Computed values

* Y2PdGe [Amm2], (010) surface, 11.6 Å film: rMS-RPBEl WF 3.11 eV
* Ta4MnSi [P4/mcc], (101) surface, 5.8 Å film: r²SCAN WF 4.27 eV
* CaPdAuAg(100) surface [#119], t_film = 4.2 Å: GGA-PBEsol WF 3.55 eV
* In2AlTe4(101) surface [#121], t_film = 17.0 Å: LDA WF 5.03 eV
* Cr3Mn4(101) surface [#139], t_film = 8.2 Å: HSEsol WF 4.04 eV
* Y6As5Bi(010) surface [#12], t_film = 18.6 Å: GGA-PBEsol WF 3.72 eV
* UHg2(10-10) surface [#191], t_film = 8.8 Å: GGA-PBEsol WF 4.47 eV
* Ca3Mg3In2Ga, slab cut parallel to the (10-10) plane, ca. 14 Å thick, in the ordered crystal's own setting, outermost Ca sites occupied by Ba: WC WF 1.68 eV
* CuAu5Sn4, (110) film, about 12 Å thick, with Ag for the outermost Sn: r²SCAN WF 4.45 eV
* Ca2Ag(100) surface [#140], t_film = 14.8 Å: HSE WF 2.60 eV
* Au8Sb, slab cut parallel to the (110) plane, about 13 Å thick, with copper in place of the outermost gold: EV93 WF 3.70 eV
* WPd4(10-11) surface [#166], t_film = 9.5 Å: HSE12s WF 4.66 eV
* V2W5 [C2/m], (001) surface, 20.6 Å film: HISS WF 3.89 eV
* TaPdZn2(110) surface [#123], t_film = 8.1 Å: optB86b-vdW WF 4.67 eV
* BaRu2Ge2(100) surface [#70], t_film = 7.9 Å: GGA-PBEsol WF 3.78 eV
* ScZrGa4(010) surface [#44], t_film = 9.8 Å: r²SCAN WF 4.31 eV